Calculated properties

At the DD-RSH-CAM level, interstitial Zn in gamma-InSe (R3m) shows a distance from the Zn atom to its nearest neighbour, Se (charge +2) of 2.40 Å, a distance from the Zn atom to its nearest neighbour, Se (charge +1) of 2.68 Å and a distance from the Zn atom to its nearest neighbour, Se (charge 0) of 2.63 Å.